According to SevenNet-l3i5 (machine-learned potential), CaLaMg (space group I4mm) has a C<sub>44</sub> of 14.20 GPa, a polycrystalline Poisson's ratio ν (Hill average) of 0.332, a longitudinal wave velocity of the polycrystalline aggregate of 3.520 km s⁻¹, a speed of sound (shear waves, polycrystal) of 1.763 km s⁻¹ and a Debye temperature from elastic constants of 180.7 K.

At the HSE06+D3(BJ) level, C<sub>4</sub>H<sub>10</sub>Te (space group P1) (remark: doubtful: it includes the strain energy of another functional's geometry) shows a formation energy from the elements of -0.12 eV/atom.